When Mg2Hf2CuAgZn2 (No. 115) is calculated with optB86b-vdW (remark: doubtful: it includes the strain energy of another functional's geometry), the ΔH_mix relative to MgHfCuZn (F-43m) and MgHfAgZn (F-43m) is 0.162 meV atom⁻¹.